First-principles data

According to r2SCAN+rVV10 and r2SCAN, ZnGa2Te2S2 (P1) (remark: signs depend on the cell's orientation) has a piezoelectric stress coefficient e31 of 0.00 C m⁻², a piezoelectric stress coefficient e32 of -0.01 C m⁻², a piezoelectric stress coefficient e33 of 0.00 C m⁻², a piezoelectric stress coefficient e34 of 0.04 C m⁻², a piezoelectric stress coefficient e35 of 0.07 C m⁻² and a piezoelectric stress coefficient e36 of -0.10 C m⁻².
At the r2SCAN level, B6 Ga1 O12 P1 Zn3 (R3m) (remark: signs depend on the cell's orientation) shows a piezoelectric stress coefficient e15 of 0.09 C m⁻², a piezoelectric stress coefficient e22 of -0.13 C m⁻², a piezoelectric stress coefficient e31 of 0.12 C m⁻² and a piezoelectric stress coefficient e33 of -0.02 C m⁻².